compound & symmetry & case & method & remark & result \\
\hline
copper gallium telluride CuGaTe$_{2}$ & - & two-dimensional (2D) nanosheet & r2SCAN meta-GGA & - & calculated energy band gap 0.00 eV \\
Ni11CdO16 & P-4m2 & - & PBE+U & - & formation energy from the elements -1.04 eV/atom \\
Hf2Ti3N5 & R-3m & +1% uniaxial strain along [11-20], other dimensions held & MACE-MPA-0 (machine-learned potential) & - & total energy per atom referenced to zero strain 1.431 meV atom⁻¹; stress along the uniaxial loading direction (positive for tension) 4.338 GPa \\
NiO & P42/mmc & -1% uniaxial strain along [100] & DFT (PBEsol) & - & frequency of the lowest Γ-point optical mode (negative values denote imaginary frequencies) 216.2 cm-1 \\
HfPtS4 & P2/m & +0.8% uniaxial strain along [001] & PBE+D3(BJ) & - & electron effective mass m* 0.43 mₑ \\
Si$_{2}$GeO$_{6}$ & C222 & - & revPBE & doubtful: it includes the strain energy of another functional's geometry & formation energy from the elements -2.23 eV/atom \\
FeCoPdNi & Pmmm & +1.2% shear strain between [001] and [100] & PET-OMat-S (machine-learned potential) & - & total energy per atom referenced to zero strain 0.623 meV atom⁻¹; shearing stress 1.352 GPa \\
Ag-Cu-Ni-Sn compound AgCu$_{4}$NiSn$_{2}$ & R3m & - & WC & - & formation energy from the elements 0.06 eV/atom \\